Computed values

TlBa$_2$PCl$_2$ (space group P$\bar{6}$m2), (11$\bar{2}$0)-oriented surface, 4.4 Å thin film; PBE0@PBE; computed bandgap energy 1.8 eV
ZnMgTe$_2$ (space group Fdd2); hybrid DFT (HSE06); computed bandgap energy 2.7 eV
Cd$_2$Re$_3$Mn$_3$Ge$_4$ (space group Cmmm); HISS; computed bandgap energy 0.0 eV
Cu$_2$Mg$_2$Ca (space group I4/mmm), (100)-oriented surface, 8.3 Å thin film; hybrid DFT (HSE06); computed bandgap energy 0.0 eV
Zn$_2$CdS$_3$ (space group R3m), (11$\bar{2}$0)-oriented surface, 7.8 Å thin film; vdW-DF2; computed bandgap energy 2.0 eV
ScTeSe$_4$ (space group C2/m), sheet, 3-layer stack; HSE06+D3(BJ); computed bandgap energy 0.0 eV
WAgCu (space group I4mm), (100) surface, 10.9 Å film; HSE12; computed bandgap energy 0.0 eV
NiSrGe$_2$ (space group Cmmm); DFT (r2SCAN); computed bandgap energy 0.0 eV
dicopper trioxide (space group Fdd2), (010)-oriented surface, 8.9 Å thin film; HLE16; computed bandgap energy 0.2 eV
Al$_5$S$_8$ (space group F$\bar{4}$3m), (001)-oriented surface, 14.7 Å thin film; MVS; computed bandgap energy 0.0 eV
RuSe2 (space group Pa-3), (001) surface, 9.0 Å film; HSE06@PBE; computed bandgap energy 1.4 eV; vs experimental value: bulk RuSe2 (Pa-3): band gap = 0.9 eV
Ga$_3$Nb$_4$Ta (space group I4/mcm), (101)-oriented surface, 6.8 Å thin film; DFT (PBEsol); computed bandgap energy 0.0 eV
Ir2CoZn (space group I-4m2), (100) surface, 7.4 Å film; HSE12s; computed bandgap energy 0.0 eV
SnTi$_2$ZrSe$_8$ (space group P2/m), sheet, 2-layer stack; r2SCAN+D3(BJ) (remark: doubtful: the gap is so narrow that the bands may be crossed or inverted); computed bandgap energy 0.1 eV
Cu2SnSeTe2 (space group Cmc21); PBEsol+D3; computed bandgap energy 0.0 eV
Fe3Al4 (space group I4/mmm), (100) surface, 5.9 Å film; DFT (PBEsol); computed bandgap energy 0.0 eV
Ga$_2$Ta$_4$N (space group Pbam); hybrid DFT (HSE06); computed bandgap energy 0.0 eV
vanadium, (0001) film, approximately 11 Å thick, with Ti on the outermost V sites; DFT (PBEsol); computed bandgap energy 0.0 eV
Cu$_3$CoPd$_4$O$_8$ (space group R$\bar{3}$m); DFT (r2SCAN); computed bandgap energy 0.0 eV
Fe$_4$ScAs$_2$ (space group P4$_2$/mnm), (100)-oriented surface, 10.4 Å thin film; MGGAC; computed bandgap energy 0.0 eV
HfCo4Ge6 (space group I-42m), (001) surface, 12.8 Å film; hybrid DFT (HSE06); computed bandgap energy 0.0 eV
SrIn2P2 (space group C2/m); hybrid DFT (HSE06); computed bandgap energy 0.9 eV
Pt$_2$Sc$_2$Se$_7$ (space group Fd$\bar{3}$m); DFT (PBEsol); computed bandgap energy 0.0 eV
ZnAu$_3$Y$_4$ (space group P4/mmm), (110)-oriented surface, 5.0 Å thin film; r2SCAN+SOC; computed bandgap energy 0.0 eV
Li4Ge2S5O (space group Cm); PBEsol0; computed bandgap energy 2.2 eV
ReW$_3$MoS$_9$Te (space group Cm); HSEsol (remark: doubtful); computed bandgap energy 0.3 eV
YBa$_2$S$_3$ (space group C2/m), (010)-oriented surface, 12.6 Å thin film; DFT (PBEsol); computed bandgap energy 0.0 eV
AlZnPd$_2$Sr (space group I$\bar{4}$m2), (100)-oriented surface, 8.3 Å thin film; hybrid DFT (HSE06); computed bandgap energy 0.0 eV
CsCl$_2$ (space group C2/m), (010)-oriented surface, 7.1 Å thin film; HSE03; computed bandgap energy 2.1 eV
MnKTe$_2$ (space group I$\bar{4}$m2); PBEsol+DMFT; computed bandgap energy 0.0 eV
HfBaP$_2$ (space group R$\bar{3}$m); hybrid DFT (HSE06); computed bandgap energy 0.0 eV
Nb5Mo4Ru (space group P4/mmm), (101) surface, 12.5 Å film; hybrid DFT (HSE06); computed bandgap energy 0.0 eV